{"compound": "the reaction Ru(dmbd)(CO)3* → Ru(CH3C(CH)C(CH2)CH3)(CO)3* + H* on Ru(10-15) precovered with 5.9 CO per nm²", "system": "1.69 nm² cell, dmbd: 2,3-dimethylbutadiene", "method": "harmonic transition-state theory on rev-vdW-DF2", "remark": "this method missed its lab check on clean surfaces' barriers; any barrier to entering the layer is left out; may be too fast, as any rise to the separated fragments isn't counted", "base-10 logarithm of the reaction probability per incident gas molecule at 300 °C, if not blocked by the layer": 0.0}
{"compound": "reaction Ir(cod)(Cp)* → Ir(cod)* + (Cp)* on Ir(111) precovered with 7.4 O per nm²", "system": "1.61 nm² cell, cod: 1,5-cyclooctadiene", "method": "harmonic transition-state theory on optB88-vdW//rev-vdW-DF2", "remark": "the same calculation in rev-vdW-DF2 missed its lab check on clean surfaces' barriers; any barrier to entering the layer is left out; DFT didn't follow the whole path; may be too fast, as any rise to the separated fragments isn't counted", "base-10 logarithm of the reaction probability per incident gas molecule at 300 °C, if not blocked by the layer": -4.4}
{"compound": "reaction Mo(PhEt)2* → Mo(PhEt)* + PhEt* on Mo(110) precovered with 1.1 PhEt per nm²", "system": "1.75 nm² cell, PhEt: ethylbenzene", "method": "harmonic transition-state theory on optB88-vdW//rev-vdW-DF2", "remark": "the same calculation in rev-vdW-DF2 missed its lab check on clean surfaces' barriers; any barrier to entering the layer is left out; only an estimate, as no saddle converged; may be too fast, as any rise to the separated fragments isn't counted", "base-10 logarithm of the reaction probability per incident gas molecule at 300 °C, if not blocked by the layer": 0.0}
{"compound": "reaction SiHCl3* → SiHCl2* + Cl* on Si-terminated IrSi(011) (axes b < a < c) precovered with 7.6 Cl per nm²", "system": "in-plane cell area 1.57 nm²", "method": "harmonic transition-state theory on RPBE//rev-vdW-DF2", "remark": "the layer rearranges into a higher form than its reference, and a lower one may exist; may be too fast, as any rise to the separated fragments isn't counted", "base-10 logarithm of the reaction probability per incident gas molecule at 300 °C, if not blocked by the layer": -35.1}
{"compound": "SiH3CH3* → CH3* + SiH3* step on Si-terminated tetragonal-phase MoSi2(112) at a pre-coverage of 16.9 Si nm⁻²", "system": "in-plane cell area 1.24 nm²", "method": "harmonic transition-state theory on RPBE//rev-vdW-DF2", "remark": "the layer has a lower arrangement that the search missed; the surface itself rearranges; counts from the reactant's rearranged layer; the top may be too high, as its layer is in a higher form than the reactant's", "log10 of the probability of reaction per surface impingement from the gas at 300 °C": -18.8}
{"compound": "decomposition of Co(CH2CHCH2)(CO)3* to Co(CH2CHCH2)(CO)2* + CO* on N(CH3)2-covered Co/Si-terminated CoSi(100) at 2.6 N(CH3)2/nm²", "system": "in-plane cell area 1.56 nm²", "method": "harmonic transition-state theory on RPBE//rev-vdW-DF2", "remark": "may be too fast, as any rise to the separated fragments isn't counted", "base-10 logarithm of the reaction probability per incident gas molecule at 300 °C, if not blocked by the layer": -12.7}
{"compound": "reaction Rh(MeCp)(chd)* → Rh(cyclo[CH2CHCHCHCHCH])(MeCp)* + H* on Rh(111) precovered with 1.3 (MeCp) per nm²", "system": "1.57 nm² cell, chd: 1,3-cyclohexadiene", "method": "harmonic transition-state theory on r2SCAN+rVV10//rev-vdW-DF2", "remark": "the same calculation in rev-vdW-DF2 missed its lab check on clean surfaces' barriers; any barrier to entering the layer is left out; the slab's lower magnetic state isn't used; may be too fast, as any rise to the separated fragments isn't counted", "base-10 logarithm of the reaction probability per incident gas molecule at 300 °C, if not blocked by the layer": 0.0}
{"compound": "the reaction NiCp2* → Ni(cyclo[CCHCHCHCH])(Cp)* + H* on Ni/Si-terminated NiSi(111) precovered with 2.6 N(CH3)2 per nm²", "system": "1.54 nm² cell", "method": "harmonic transition-state theory on rev-vdW-DF2", "remark": "this method missed its lab check on clean surfaces' barriers; any barrier to entering the layer is left out; may be too fast, as any rise to the separated fragments isn't counted", "base-10 logarithm of the reaction probability per incident gas molecule at 300 °C, if not blocked by the layer": -0.8}